r2SCAN predicts that the P_N-H_i associate in wurtzite GaN [P6_3mc, hexagonal] (charge +1, Cs symmetry, local vibrational mode: the 5th highest of 6 found about its light atoms, mostly of atoms other than the defect's H, in a phonon gap) (remark: the structure may be metastable in r2SCAN) has a squared amplitude of the normalised mass-weighted eigenvector on one N atom at a distance of 1.02 Å from the defect H of 0.43, a fractional contribution to the mode kinetic energy from a P atom in the neighbourhood of the defect of 0.30, a fractional contribution of a nearby gallium atom to the kinetic energy of the mode (greater of 2 such contributions) of 0.06, a kinetic energy distribution (KED) fraction for the H atom in the defect of 0.03, a squared amplitude of the normalized mass-weighted eigenvector on a Ga atom 1.88 Å from the defect H of 0.03 and a squared amplitude of the normalized mass-weighted eigenvector on a nearby Ga atom (smaller value of 2 such atoms) of 0.02.
RPBE//rev-vdW-DF2 predicts that AlH2(N(CH3)3) adsorbed on Al/Ni-terminated NiAl(110) (remark: the same calculation in rev-vdW-DF2 missed its lab check) has a formation energy (reference phases: Al(s), CH4(g), NH3(g), H2(g)) of 2.38 eV.
PBEsol ΔSCF on r2SCAN+rVV10 geometries predicts that an F atom (in C4F6, which has no bond to the surface; bonded to C; F-C 1.35 Å; one of 4 alike) of reacted octafluorocyclobutane (split into C4F6 (with no bond to the surface) and 2 × F (on Si)) on pristine p(2×2)-reconstructed Si(100) with buckled dimers (adsorption density 0.85 nm⁻²) (remark: its lab check passed, but had no case like this; other products may be lower) has a F 1s core-level binding energy (CLBE, from the surface's pre-adsorption vacuum level, aligned to one measured peak) of 693.03 eV.
PBEsol on r2SCAN+rVV10 geometries gives an isolated slab with 6 metal-atom layers built from bulk ferroelectric Pca21 HfO2 in the (010) orientation (polar axis along c, 4 H2O adsorbed on each surface per 26 Å² cell) (remark: not checked against measurements; some molecules are loosely bound and turn easily; sensitive to the arrangement of H) an unsigned vacuum potential jump ΔV_vac between opposite faces of 0.00 eV.
r2SCAN+rVV10//rev-vdW-DF2 gives the reaction AlH(CH3)2* → AlH(CH3)* + CH3* on Al-terminated θ-CuAl2(001) precovered with 6.8 CH3 per nm² (1.46 nm² cell) (remark: the same calculation in rev-vdW-DF2 missed its lab check on clean surfaces' barriers; the saddle has no imaginary mode on a rigid slab; the surface itself rearranges; the layer rearranges into a higher form than its reference, and a lower one may exist) a transition-state energy referenced to the vapor-phase reactant of -0.76 eV and a ΔΔE_TS (covered − clean, each vs. gas phase) of 0.85 eV.
HSE06-D3(BJ)//r2SCAN+rVV10 gives the reaction AlH2* + F* → AlH2F(g) at the added Al atom (originally bonded to 5 F) on α-AlF3(01-12) with one added AlF3 unit (1.92 nm² cell) (remark: not checked against measurements; a state may be metastable) an etch product desorption energy of 2.68 eV.
PBE0-D3(BJ) predicts that the gas-phase reaction CH3NC(CH3)NCO → CH3NCCH2 + NHCO (remark: not checked against measurements) has a reaction enthalpy at 298 K of 130.8 kJ/mol and an entropy of reaction at 298 K and 1 bar of 167 J/(mol K).
r2SCAN+rVV10//rev-vdW-DF2 predicts that Sc(cyclo[C(CH2)CHCHCHCH]) adsorbed on Al/Sc-terminated Al3Sc(111) (remark: the same calculation in rev-vdW-DF2 missed its lab check) has a formation energy w.r.t. Sc(s) + CH4(g) + H2(g) of 5.23 eV.
r2SCAN+rVV10 gives Mo(CO)6 adsorbed on a full inhibitor layer of acetylacetone (enol) (bound by Hacac + NH2* → C5H7O2* + NH3; 3.4 per nm²) on amorphous Si3N4, surface groups: 4.3 NH2/nm² + 4.3 NH/nm² (lateral cell area: 1.16 nm²) (remark: one patch of a glass that a learned potential made; the slab has a lower form) a shortest oxygen–hydrogen distance, from the molecule to an inhibitor of 2.51 Å, a precursor Mo height above the top non-hydrogen atom of the undisturbed layer of 3.0 Å and a total Bader charge of the adsorbed molecule of -0.02 e.
r2SCAN predicts that the Al_Ga-F_O associate in InGaZnO4 [P2/m, monoclinic] (Ga/Zn order: rows, defect charge: +1, site: O, coordination: 1 × Ga at 1.94 Å, 3 × In at 2.21–2.23 Å) (remark: such values missed their lab check) has an initial-state O 1s core-level binding-energy shift relative to the perfect crystal, averaged over 2 atoms 2.0 Å from the defect center of 0.10 eV, an initial-state chemical shift of the oxygen 1s binding energy for one atom 2.1 Å from the centre of the defect, referenced to the perfect lattice of -0.01 eV, an initial-state chemical shift of the oxygen 1s binding energy for one atom 2.9 Å from the centre of the defect, referenced to the perfect lattice of 0.53 eV, an initial-state O 1s core-level binding-energy shift relative to the perfect crystal, averaged over 2 atoms 3.7 Å from the defect center of 0.53 eV and an initial-state chemical shift of the oxygen 1s binding energy for one atom 3.8 Å from the centre of the defect, referenced to the perfect lattice of 0.49 eV.
r2SCAN predicts that interstitial H near the interface of amorphous Al2O3 on amorphous InGa3Zn2O8 (2.4 Å into the amorphous Al2O3 from interface 2, bonded to 1 O at charge +1, bonded to 2 Al at charge -1, Fermi level at the VBM of amorphous InGa3Zn2O8, against H2 molecules) (remark: one site in one model; not checked against measurements) has a defect formation energy E_f for q = +1 of -2.52 eV, a defect formation energy E_f for q = 0 of 2.19 eV and a defect formation energy E_f for q = -1 of 3.73 eV.
PBEsol on HSE06 geometries gives V_In in ZB InP (charge 0, spin 1/2, about Cs symmetry, nucleus: P with 4 In at 2.54 to 2.60 Å, 2.6 Å from the atom with the most spin, mean of 2 alike) (remark: a lower, rearranged state exists; the state is in doubt; the isotropic part lacks core polarization; in a test radical the isotropic part was over 25% off the all-electron value) an isotropic ³¹P hyperfine coupling constant of 160 MHz and a b(³¹P) (A∥ = a + 2b) of 14.2 MHz.